DFT results

Q: What does rev-vdW-DF2 give for OH adsorbed on Al-terminated Al3Ti(110) (remark: this method missed its lab check)?
A: The reaction energy of formation from gaseous H2O and gaseous H2 is -1.28 eV.